Computed values

crystal, space group, system, functional, remark, maximum dynamically screened moment of a d shell in the paramagnetic state [Bohr magnetons], largest equal-time local magnetic moment of any d shell [Bohr magnetons]
vanadium monoselenide (VSe), P63/mmc, "Rh_V, sublattice concentration 1/18", PBEsol+DMFT, not the ground state, 2.929, 3.086
Heusler Co2FeSi, -, "Pt_Fe, 12.5% Pt doping", PBEsol+DMFT, -, 2.563, 2.763
Co3PtNi2, -, "(001)-oriented film, ≈10 Å thick, Co → Fe substitution at the outermost Co sites", PBEsol+DMFT, -, 2.788, 2.925
L12 FePd3, Pm-3m, "Sc_Fe, sublattice concentration 1/8", PBEsol+DMFT, -, 2.986, 3.101